Crystal, Symmetry, Case, Method, Frequency at 50% cumulative lattice thermal conductivity [1/cm], Frequency at 90% cumulative lattice thermal conductivity [1/cm]
Sr2FeNbO6 (strontium iron niobate), P21/c, calculated at 300 K, r²SCAN+U, 101, 323
Zn2InPN4, Pmn21, calculated at 300 K, r²SCAN, 63, 105